First-principles data

4H-SiC (P6$_{3}$mc), B$_{\mathrm{C}}$–Si$_{\mathrm{C}}$ center, 4H polytype, charge 0, spin 1/2, on the quasi-cubic site of C and the quasi-cubic site of C, about C1 symmetry, nucleus: C with 4 Si at 1.88 to 1.90 Å, 6.15 Å from the atom with the most spin
functional: r2SCAN on HSE06 geometries
remark: in a test radical the isotropic part was over 25% off the all-electron value
¹³C Fermi contact term a: 17.0 MHz
dipolar part of the ¹³C hyperfine interaction, (A∥ − A$_{iso}$)/2: 4.39 MHz